Calculated properties

r²SCAN+rVV10 run on H/Si(001)-(2×1) (fully covered apart from the reacting sites), gain peak (mostly the symmetric Ge-H stretch of GeH3 bonded to Ge) in the infrared difference spectrum (after less before, reacting groups only, field normal to the surface, 20 cm-1 line width) of the step Ge2H6(g) → GeH3* + GeH3* (at the two atoms of one dimer (bare Ge and bare Ge)), computational cell 2.4 nm² in area (remark: the product may have lower forms) finished: ν̃_harm = 2122 1/cm
r²SCAN+rVV10 run on (101) surface of α-cristobalite SiO2 with 4.9 Q³ silanols/nm², band of the O-H stretch of hydrogen-bonded OH bonded to Si (the lower in wavenumber of 2 such; one mode per cell) at the reacting site after the step Hf-O-H* + SiCl4 → Hf-O-SiCl3* + HCl (earlier: HfCl4 binds at O-H and loses Cl as HCl, then H2O replaces the grafted group's Cl with OH, releasing HCl (three times)), computational cell 1.6 nm² in area (remark: such values missed their lab check in r2SCAN+rVV10; the product may have lower forms) finished: ν̃_harm = 3441 1/cm, harmonic frequency of the deuterated isotopologue (D replacing H) = 2511 1/cm